Calculated properties

Compound; Space group; Case; Functional; Computed electronic band gap [eV]; measured
In3GaN3Sb; Amm2; -; HSE06; 0.00; -
lead aluminum tantalum oxide (Pb2AlTaO6); R-3; -; HSE06; 3.54; -
α-MoB2; -; -0.5% uniaxial strain along [1-100]; HSE06; 0.00; unstrained MoB2 (hexagonal, P6/mmm): band gap 0 eV (metallic, no gap)
IrPtGe2Si2; R-3m; on the lattice of IrNiGe2Si2; LDA; 0.00; -
La2GeBr2; P-3m1; +3.38% shear strain between [1-100] and [11-20]; LAK; 0.52; -
BaCu2GeS4; I222; -; PBEsol; 0.43; BaCu2GeS4 (trigonal): band gap 2.47 eV
Zn7S5SeTe; R3m; -; EV93; 0.88; -
lead tin zinc sulfide (PbSn2ZnS4); P2/m; -; HSE06; 0.00; -